Simulation summary

Compound	Case	Theory	Remark	Result
methylated a-SiO2 (SiOCH model) with 2.8 Si-CH3 and 1.4 OH per nm²	reaction O-H* + MoOF4 → O-MoF4(OH)*, at a gas pressure of 10 Pa, in a 1.45 nm² simulation cell	transition-state theory on r2SCAN+rVV10	this method missed its lab check on sticking probabilities; a higher saddle may lie on the way; an unconfirmed saddle; one patch of a glass that a learned potential made; the product can fall back, so it assumes a further step that takes 1 s; the slab may have a lower form; with estimated vibrations	log10 of the net rate per site in s⁻¹, ignoring competing reactions (150 °C) -9.1; log10 of the net rate per site in s⁻¹, ignoring competing reactions (250 °C) -10.0; log10 of the net rate per site in s⁻¹, ignoring competing reactions (350 °C) -10.6; log10 of the net rate per site in s⁻¹, ignoring competing reactions (450 °C) -11.0
amorphous Al2O3 with 7.2 OH per nm²	reaction Mo(CO)6 → Mo(CO)5* + CO at a full inhibitor layer of pyridine (bound by pyridine → pyridine*; 0.9 per nm²), 1.11 nm² cell, gas at 10 Pa	transition-state theory on r2SCAN+rVV10	not checked against measurements; one patch of a glass that a learned potential made; the slab has a lower form; with estimated vibrations	log10 of the net rate per site in s⁻¹, ignoring competing reactions (150 °C) -3.9; log10 of the net rate per site in s⁻¹, ignoring competing reactions (250 °C) -3.2; log10 of the net rate per site in s⁻¹, ignoring competing reactions (350 °C) -2.7
amorphous Si3N4 with 4.3 NH2 and 4.3 NH per nm²	reaction N-H* + HfCl4 → N-HfCl3* + HCl at a full inhibitor layer of butanoic acid (bound by nPrCOOH + NH2* → C4H7O2* + NH3; 4.3 per nm²), 1.16 nm² cell, gas at 10 Pa	transition-state theory on rev-vdW-DF2//r2SCAN+rVV10	not checked against measurements; from a constrained structure, not a true saddle; its edge-sharing tetrahedra may be unusually reactive; one patch of a glass that a learned potential made; the slab has a lower form; the true top may be higher; with estimated vibrations	log10 of the net rate per site in s⁻¹, ignoring competing reactions (150 °C) -7.4; log10 of the net rate per site in s⁻¹, ignoring competing reactions (250 °C) -6.3; log10 of the net rate per site in s⁻¹, ignoring competing reactions (350 °C) -5.6
pristine W(110)	reaction MoCl5 → MoCl4* + Cl* at a full inhibitor layer of 2,2,6,6-tetramethyl-3,5-heptanedione (enol) (bound by Hthd → C11H19O2* + ½ H2; 1.3 per nm²), less one molecule per cell,, at a gas pressure of 10 Pa, in a 1.48 nm² simulation cell	transition-state theory on r2SCAN+rVV10	not checked against measurements; an unconfirmed saddle; other bonds change too; with estimated vibrations	log10 of the net rate per site in s⁻¹, ignoring competing reactions (250 °C) 4.1; log10 of the net rate per site in s⁻¹, ignoring competing reactions (400 °C) 4.1; log10 of the net rate per site in s⁻¹, ignoring competing reactions (550 °C) 4.0
bare Cu(111)	reaction HfCp(NMe2)3 → Hf(C5H5)(NMe2)2* + NMe2* (HfCp(NMe2)3 = (cyclopentadienyl)tris(dimethylamido)hafnium) at a full inhibitor layer of 1,3-dimethylimidazol-2-ylidene (bound by IMe → C5H7N2* + ½ H2; 3.4 per nm²), less one molecule per cell,, 1.48 nm² cell, gas at 10 Pa	transition-state theory on r2SCAN+rVV10	not checked against measurements; the inhibitors move aside, over an unknown barrier; the product can fall back, so it assumes a further step that takes 1 s; with estimated vibrations	log10 of the net rate per site in s⁻¹, ignoring competing reactions (150 °C) -33.8; log10 of the net rate per site in s⁻¹, ignoring competing reactions (250 °C) -30.6; log10 of the net rate per site in s⁻¹, ignoring competing reactions (350 °C) -28.4
pristine Mo(110)	reaction Ru(tmm)(CO)3 → C7H5O3Ru* + H* (by C-H scission; Ru(tmm)(CO)3 = tricarbonyl(trimethylenemethane)ruthenium) at a full inhibitor layer of aniline (bound by aniline → C6H6N* + ½ H2; 2.6 per nm²), at a gas pressure of 10 Pa, in a 1.54 nm² simulation cell	transition-state theory on rev-vdW-DF2//r2SCAN+rVV10	not checked against measurements; assumes that the H is carried off; the inhibitors move aside, over an unknown barrier; with estimated vibrations	log10 of the net rate per site in s⁻¹, ignoring competing reactions (150 °C) -26.2; log10 of the net rate per site in s⁻¹, ignoring competing reactions (250 °C) -21.8; log10 of the net rate per site in s⁻¹, ignoring competing reactions (350 °C) -18.8
TiN(111) ending in a complete oxygen layer at the would-be nitrogen sites, with every third O atom bonded to H	reaction O-H* + HfCp(NMe2)3 → O-Hf(C5H5)(NMe2)2* + HNMe2 (with further changes of bonds; HfCp(NMe2)3 = (cyclopentadienyl)tris(dimethylamido)hafnium), at a gas pressure of 10 Pa, in a 0.93 nm² simulation cell	transition-state theory on r2SCAN+rVV10	this method missed its lab check on sticking probabilities; an upper limit; crowded by its periodic images; no saddle was found; other bonds change too	log10 of the net rate per site in s⁻¹, ignoring competing reactions (150 °C) 4.1; log10 of the net rate per site in s⁻¹, ignoring competing reactions (250 °C) 4.1; log10 of the net rate per site in s⁻¹, ignoring competing reactions (350 °C) 4.0; log10 of the net rate per site in s⁻¹, ignoring competing reactions (450 °C) 4.0
amorphous HfO2 with 6.7 OH/nm²	reaction O-H* + Ru(tmm)(CO)3 → O-Ru(CO)3(tmm·H)* (Ru(tmm)(CO)3 = tricarbonyl(trimethylenemethane)ruthenium) at a full inhibitor layer of acetic acid (bound by AcOH + OH* → C2H3O2* + H2O; 6.7 per nm²), less one molecule per cell,, at a gas pressure of 10 Pa, in a 1.19 nm² simulation cell	transition-state theory on ωB97M-V//r2SCAN+rVV10	not checked against measurements; a surface atom is drawn up, over an unknown barrier; an unconfirmed saddle; one patch of a glass that a learned potential made; the product can fall back, so it assumes a further step that takes 1 s; with estimated vibrations	log10 of the net rate per site in s⁻¹, ignoring competing reactions (150 °C) -20.9; log10 of the net rate per site in s⁻¹, ignoring competing reactions (250 °C) -19.7; log10 of the net rate per site in s⁻¹, ignoring competing reactions (350 °C) -18.8